First-principles data

BaHoAgSe2S (Cmcm)
functional: HSE06
remark: 4f levels left out
calculated energy gap: 2.12 eV